Computed values

formula & symmetry & case & functional & result \\
\hline
antiperovskite La3InO & Pm-3m & - & r2SCAN meta-GGA & resistivity at 300 K of a square wire 8 nm wide in r2SCAN, with any correction for spin-orbit coupling 40.0 μΩ cm; Drude lifetime of the electrons at 300 K in r2SCAN, with any correction for spin-orbit coupling 13.0 fs; phonon-limited resistivity at 77 K by Ziman's formula in r2SCAN, with any correction for spin-orbit coupling 4.82 μΩ cm; plasma energy in r2SCAN, with any correction for spin-orbit coupling 3.75 eV; rise of the phonon-limited resistivity with temperature at 300 K 0.359 % per K; ratio of the highest to the lowest resistivity by direction in r2SCAN, with any correction for spin-orbit coupling 1.00 \\
hexagonal In1 S1 Sc2 & P6$_3$/mmc & spin-orbit: if heavy & r2SCAN meta-GGA & resistivity at 300 K of a square wire 8 nm wide in r2SCAN, with any correction for spin-orbit coupling 44.2 μΩ cm \\
hexagonal Ga1 N2 Ti3 & P6$_3$/mmc & - & r2SCAN meta-GGA & resistivity at 300 K of a square wire 8 nm wide in r2SCAN, with any correction for spin-orbit coupling 92.1 μΩ cm; Drude lifetime of the electrons at 300 K 8.34 fs; phonon-limited resistivity at 77 K by Ziman's formula in r2SCAN, with any correction for spin-orbit coupling 5.26 μΩ cm; plasma energy in r2SCAN 2.77 eV; rise of the phonon-limited resistivity with temperature at 300 K in r2SCAN, with any correction for spin-orbit coupling 0.463 % per K; ratio of the highest to the lowest resistivity by direction in r2SCAN, with any correction for spin-orbit coupling 1.11 \\
trigonal In3 Ni2 & P-3m1 & - & r2SCAN meta-GGA & resistivity at 300 K of a square wire 8 nm wide in r2SCAN, with any correction for spin-orbit coupling 20.3 μΩ cm; Drude lifetime of the electrons at 300 K in r2SCAN, with any correction for spin-orbit coupling 25.5 fs; phonon-limited resistivity at 77 K by Ziman's formula in r2SCAN, with any correction for spin-orbit coupling 1.21 μΩ cm; plasma energy in r2SCAN, with any correction for spin-orbit coupling 5.18 eV; rise of the phonon-limited resistivity with temperature at 300 K 0.356 % per K; ratio of the highest to the lowest resistivity by direction in r2SCAN, with any correction for spin-orbit coupling 1.48 \\
rhombohedral Er5 N8 Zr3 & R-3m & - & r2SCAN meta-GGA & resistivity at 300 K of a square wire 8 nm wide in r2SCAN, with any correction for spin-orbit coupling 33.1 μΩ cm; Drude lifetime of the electrons at 300 K in r2SCAN, with any correction for spin-orbit coupling 10.2 fs; phonon-limited resistivity at 77 K by Ziman's formula 1.03 μΩ cm; plasma energy in r2SCAN, with any correction for spin-orbit coupling 5.71 eV; rise of the phonon-limited resistivity with temperature at 300 K in r2SCAN, with any correction for spin-orbit coupling 0.465 % per K; ratio of the highest to the lowest resistivity by direction in r2SCAN, with any correction for spin-orbit coupling 1.01 \\
Pr4SiSe3 & I4/mmm & - & r2SCAN meta-GGA & resistivity at 300 K of a square wire 8 nm wide in r2SCAN, with any correction for spin-orbit coupling 40.6 μΩ cm; Drude lifetime of the electrons at 300 K in r2SCAN, with any correction for spin-orbit coupling 10.9 fs; phonon-limited resistivity at 77 K by Ziman's formula in r2SCAN, with any correction for spin-orbit coupling 4.65 μΩ cm; plasma energy in r2SCAN, with any correction for spin-orbit coupling 4.07 eV; rise of the phonon-limited resistivity with temperature at 300 K 0.357 % per K; ratio of the highest to the lowest resistivity by direction in r2SCAN, with any correction for spin-orbit coupling 1.58 \\
hexagonal B4 Nb1 V1 & P6/mmm & - & r2SCAN meta-GGA & resistivity at 300 K of a square wire 8 nm wide in r2SCAN, with any correction for spin-orbit coupling 18.3 μΩ cm; Drude lifetime of the electrons at 300 K in r2SCAN, with any correction for spin-orbit coupling 10.7 fs; phonon-limited resistivity at 77 K by Ziman's formula in r2SCAN, with any correction for spin-orbit coupling 0.64 μΩ cm; plasma energy in r2SCAN, with any correction for spin-orbit coupling 6.60 eV; rise of the phonon-limited resistivity with temperature at 300 K 0.466 % per K; ratio of the highest to the lowest resistivity by direction in r2SCAN, with any correction for spin-orbit coupling 1.13 \\
hexagonal scandium monoselenide (ScSe) & P6$_3$/mmc & - & r2SCAN meta-GGA & resistivity at 300 K of a square wire 8 nm wide in r2SCAN, with any correction for spin-orbit coupling 32.4 μΩ cm; Drude lifetime of the electrons at 300 K 11.1 fs; phonon-limited resistivity at 77 K by Ziman's formula in r2SCAN, with any correction for spin-orbit coupling 4.77 μΩ cm; plasma energy in r2SCAN 3.59 eV; rise of the phonon-limited resistivity with temperature at 300 K in r2SCAN, with any correction for spin-orbit coupling 0.369 % per K; ratio of the highest to the lowest resistivity by direction in r2SCAN, with any correction for spin-orbit coupling 1.94 \\